{"compound": "amorphous InGaZnO4 of low density (5.53 g/cm³)", "system": "In atom (with a share of the trapped electrons; neighbours O at 2.05, 2.14 and 2.18 Å; nearest metal In at 2.93 Å; 2.65 Å from the defect) at an O vacancy holding one H (charge -1; as H on metal; the missing O was bonded to 3 In and 1 Ga; nearest metals Ga at 2.0 Å, In at 2.2 Å, In at 2.3 Å, In at 2.7 Å and In at 3.0 Å)", "method": "HSE06 ΔSCF on r2SCAN geometries", "remark": "not checked against measurements; a learned potential made the glass; metals trap two of the electrons, and in HSE06 such forms are almost never as stable as charge +1; without the cell's charged background, about 0.2 eV higher per unit of positive charge", "In 3d core-level binding energy shift relative to the In average in the defect-free film [eV]": -0.25}